DFT results

hafnium titanium silicide HfTiSi2 [Amm2, #38], lattice parameters set to HfTiGe2 values by DFT-PBE => DOS within ~0.2 eV of EF 0.521 states/eV per atom, mean Fermi velocity ⟨vF⟩ 3.993 10⁵ m/s
tungsten molybdenum nitride WMoN2 [P-3m1, #164], under uniaxial strain of -0.5% in the [0001] direction by DFT-PBEsol => DOS within ~0.2 eV of EF 0.431 states/eV per atom, mean Fermi velocity ⟨vF⟩ 7.434 10⁵ m/s, total energy per atom referenced to zero strain 0.597 meV per atom, stress along the uniaxial loading direction (positive for tension) -3.378 GPa